{"compound": "Rh3RuFe4", "space_group": "#123", "method": "r2SCAN", "ΔE vs. competing phases [meV atom⁻¹]": 24, "cohesion energy [eV atom⁻¹]": 5.33, "total density of states (TDOS) at E_F [per eV per atom]": 0.49}
{"compound": "MoK2O4", "space_group": "#227", "method": "r2SCAN", "ΔE vs. competing phases [meV atom⁻¹]": 40}
{"compound": "Al4Ga2ZnTi3", "space_group": "#65", "method": "r2SCAN", "ΔE vs. competing phases [meV atom⁻¹]": 5, "total density of states (TDOS) at E_F [per eV per atom]": 0.42}
{"compound": "Y2LuO4I", "space_group": "#36", "method": "HSE06", "ΔE vs. competing phases [meV atom⁻¹]": 35}
{"compound": "NiVO5P", "space_group": "#15", "method": "r²SCAN+U", "ΔE vs. competing phases [meV atom⁻¹]": -20}